We ran r2SCAN+rVV10 on RbAgPu2Se4 in Cmcm and found that its site moments (Pu) is 4.84 μB.